First-principles data

(110) BaSrIn surface in F-43m, t_film = 5.8 Å; MACE-MPA-0 (machine-learned potential); surface energy per unit area 0.30 J/m²
MgLa2Al in P4/mmm, (110) surface, 10.7 Å film; DFT-HSE06 (remark: doubtful: it includes the strain energy of another functional's geometry); surface energy per unit area 0.89 J/m²
(001) Y4CuIn surface in P2_1/m, t_film = 8.4 Å; DFT-PBEsol; surface energy per unit area 1.24 J/m²
(11-20) LaAuO surface in R-3m, t_film = 6.1 Å; SCAN+rVV10 (remark: doubtful: it includes the strain energy of another functional's geometry); surface energy per unit area 0.90 J/m²
(110) Rb2KOCl surface in Cmcm, t_film = 11.8 Å; DFT-HSE06; surface energy per unit area 0.23 J/m²
(11-20) Ru6Pt surface in R-3m, t_film = 6.7 Å; DFT-r2SCAN; surface energy per unit area 2.84 J/m²
TiBi2 in Fddd, (010) surface, 7.6 Å film; DFT-PBEsol; surface energy per unit area 0.90 J/m²
IrPt4Ni5 in P4/mmm, (110) surface, 7.6 Å film; DFT-r2SCAN; surface energy per unit area 2.34 J/m²
(010) Cd4S3Te surface in Cm, t_film = 4.2 Å; PET-MAD-S 1.6 (machine-learned potential); surface energy per unit area 0.29 J/m²
CaIrGaAl in C2/m, (001) surface, 21.3 Å film; vdW-DF-cx (remark: doubtful: it includes the strain energy of another functional's geometry); surface energy per unit area 1.35 J/m²
(10-10) KYTe2 surface in R-3m, t_film = 12.8 Å; MACE-MPA-0 (machine-learned potential); surface energy per unit area 0.81 J/m²
MnFe2Ni3 in Amm2, (010) surface, 6.9 Å film; DFT-r2SCAN (remark: doubtful: it includes the strain energy of another functional's geometry); surface energy per unit area 2.19 J/m²
(001) PbTe2 surface in Pnnm, t_film = 9.5 Å; BEEF-vdW (remark: doubtful: it includes the strain energy of another functional's geometry); surface energy per unit area 0.21 J/m²
Ag5Ga4 in I4/mmm, (110) surface, 7.0 Å film; DFT-PBEsol; surface energy per unit area 0.62 J/m²
Ti3PdAl2 in Cmmm, (100) surface, 5.7 Å film; SevenNet-0 (machine-learned potential); surface energy per unit area 1.68 J/m²
(110) NbNiSn surface in F-43m, t_film = 10.5 Å; optB86b-vdW (remark: doubtful: it includes the strain energy of another functional's geometry); surface energy per unit area 1.61 J/m²